* cubic Si(001) surface (space group Ia3̄), H-terminated 10.0 Å slab: DFT-LDA electron affinity (EA) 3.8 eV